Computed values

monoclinic Pb2SeSO6 [Pm], +2% biaxial strain in the (010) plane; PBEsol; lattice constant a: 4.591 Å; lattice constant b: 5.338 Å; lattice constant c: 6.569 Å; density: 6.684 g/cm³; mean distance to the nearest neighbour: 1.811 Å; shortest distance from Pb to its first shell of neighbours: 2.513 Å
hexagonal Sr2CaCr6O12 [P-6]; PBE+U; lattice constant a: 9.399 Å; lattice constant c: 3.127 Å
orthorhombic ZrMo3Fe3Si6 [Cmm2], at 15 GPa; PBE (remark: not the ground state); lattice constant a: 4.984 Å; lattice constant b: 8.793 Å; lattice constant c: 7.956 Å; density: 6.812 g/cm³; mean distance to the nearest neighbour: 2.452 Å; shortest distance from Fe to its first shell of neighbours: 2.404 Å
cubic vanadium(II) oxide; PBEsol; lattice constant a: 4.127 Å; density: 6.323 g/cm³; mean distance to the nearest neighbour: 2.064 Å [experiment: a = 4.062 Å (cubic), density = 5.6 g/cm³ (rock-salt, stoichiometric VO1.00 with many lattice vacancies, pycnometry)]
WVO4 [P2/m]; PBE; lattice constant a: 4.758 Å; lattice constant b: 2.856 Å; lattice constant c: 4.770 Å; density: 7.659 g/cm³; mean distance to the nearest neighbour: 1.967 Å; β of the conventional cell: 91.86 °
monoclinic MgCd3ZnTe5 [Cm], -2% biaxial strain in the (001) plane; r2SCAN; lattice constant a: 14.81 Å; lattice constant b: 4.462 Å; lattice constant c: 11.23 Å; density: 5.377 g/cm³; mean distance to the nearest neighbour: 2.732 Å; shortest distance from Mg to its first shell of neighbours: 2.762 Å
monoclinic W3MoIr2Cu2 [Pm], -3% biaxial strain in the (010) plane; r2SCAN; lattice constant a: 5.194 Å; lattice constant b: 4.538 Å; lattice constant c: 5.341 Å; density: 17.39 g/cm³; mean distance to the nearest neighbour: 2.585 Å; shortest distance from Cu to its first shell of neighbours: 2.596 Å
orthorhombic Pd3Nb2Se8 [Pbam], -2.4% biaxial strain in the (010) plane; PBE; lattice constant a: 10.96 Å; lattice constant b: 15.80 Å; lattice constant c: 3.525 Å; density: 6.183 g/cm³; mean distance to the nearest neighbour: 2.491 Å; shortest distance from Se to its first shell of neighbours: 2.463 Å